magnesium titanium nitride MgTi₃N (space group Cmcm, #63) | r2SCAN meta-GGA | compression modulus 105 GPa
Mg-Hf-Rh compound MgHfRh₂ (space group P4/mmm, #123) | r2SCAN meta-GGA | enthalpy of formation -0.89 eV atom⁻¹